DFT results

Sc5Co2In4 (Pbam), (100) surface, 11.2 Å film
functional: DFT (r2SCAN)
⟨d_NN⟩: 2.676 Å
z_max − z_min of the slab's atomic positions: 10.71 Å
shortest nearest-neighbor distance: 2.422 Å

TiMoTe4 (P-3m1, no. 164), I replacing Te (ITe) (site 1 of 4), 1 in every 24 substituted
functional: rev-vdW-DF2
ΔE_sub: -0.71 eV

TaTi2SnSe8 (P3m1, no. 156), neutral vacancy on the Se sublattice (VSe) (site 5 of 8), relative to the pure elements, supercell of 36 atoms
functional: MACE-MPA-0 (machine-learned potential)
remark: doubtful: it includes the strain energy of another functional's geometry
formation energy: 2.37 eV

LiCdInTeSe2 (P1, no. 1)
functional: DFT (PBEsol)
bulk elastic modulus: 34 GPa

barium chromate (I41/amd, no. 141)
functional: hybrid DFT (HSE06)
cell parameter a: 7.888 Å
c-axis lattice parameter: 6.828 Å
ρ: 3.961 g/cm^3
⟨d_NN⟩: 1.817 Å
shortest nearest-neighbor distance: 1.633 Å
measured: BaCrO4 (orthorhombic, Pnma): density = 4.498 g/cm³ (288 K)

TiIrAl2(100) surface (I-4m2, no. 119), 11.7 Å thick film
functional: r2SCAN+SOC
work function: 4.38 eV

Mg6ZnInGa (P-62c, no. 190)
functional: MVS
DOS within ~0.4 eV of E_F: 0.312 states/eV per atom

Y2ZrRh3 (P-3m1, no. 164), Sr replacing Y (SrY), 1 in every 12 substituted
functional: DFT (r2SCAN)
cell parameter a: 4.751 Å
c-axis lattice parameter: 5.927 Å
average bond length at the dopant site (14 nearest neighbors): 3.199 Å
atomic volume change ΔΩ/Ω_0: 0.644 %

PbMn2I6 (C2/m, no. 12)
functional: SevenNet-l3i5+D3(BJ) (machine-learned potential)
E_form: -0.82 eV/atom

ordered CsSnBiI1.5Br4.5 (P1, no. 1)
functional: DFT (PBEsol)
ρ: 4.194 g/cm^3
⟨d_NN⟩: 2.983 Å
cell parameter a: 7.554 Å
cell length b: 7.618 Å
c-axis lattice parameter: 15.99 Å
mean bond length at the Br site for 2-fold coordination: 2.912 Å

ordered Sr0.5Ca0.5RuGe (P4mm, no. 99), neutral antisite Ca on the Sr sublattice (CaSr), 24-site supercell
functional: N12
DOS within ~0.4 eV of E_F: 0.499 states/eV per atom

Y2Pd6PS7 (R3, no. 146), dopants far apart
functional: DFT (PBEsol)
remark: doubtful
pair interaction energy E_int (negative values indicate attraction): -0.010 eV